Computed values

| formula | case | theory | remark | result |
|---|---|---|---|---|
| gaseous Hf(CF3)(NMe2)3 | name: tris(dimethylamido)(trifluoromethyl)hafnium | B2GP-PLYP-D3(BJ)//ωB97X-D3(BJ) | not checked against measurements; the ion is at best metastable | vertical electron detachment energy of the anion 0.97 eV |
| gaseous MoCl(NCMe) | name: (acetonitrile)chloromolybdenum | B2GP-PLYP-D3(BJ)//ωB97X-D3(BJ) | not checked against measurements | VDE of the anion after isomerisation 1.88 eV |
| gaseous Mn(CO)4 | name: tetracarbonylmanganese | CCSD(T)//ωB97X-D3(BJ) | not checked against measurements; spin-contaminated | vertical electron detachment energy of the anion 2.61 eV |
| gaseous Ni(PH3) | name: (phosphine)nickel | PBE0-D3(BJ)//ωB97X-D3(BJ) | not checked against measurements | vertical detachment energy of the anion (weakly bound fragments) 1.15 eV |
| gaseous MnCp(CO)(N2) | name: carbonyl(cyclopentadienyl)(dinitrogen)manganese | ωB97M-V//ωB97X-D3(BJ) | not checked against measurements; spin-contaminated | vertical electron detachment energy of the anion 0.93 eV |